Simulation summary

Calculations on SrAg2Te2 in P-3m1 with PET-OMat-S (machine-learned potential) yield a formation energy per atom of -0.75 eV per atom.